First-principles data

| formula | space group | case | theory | ionisation energy (IE) of the most stable crystal face calculated with HSE06 [eV] | EA (HSE06) [eV] |
|---|---|---|---|---|---|
| thallium oxychloride (TlOCl) | R-3m | (0001)-oriented surface | HSE06, with the vacuum from r2SCAN+rVV10 | 8.86 | 6.95 |
| YTlS2(0001) slab | R-3m | - | HSE06, with the vacuum from r2SCAN+rVV10 | 4.15 | 2.10 |